Calculated properties

[PBE+D3(BJ)] Bi2O2S (space group I4/mmm), (101) surface, 10.9 Å film (remark: doubtful: it includes the strain energy of another functional's geometry): surface formation energy = 0.7 J m-2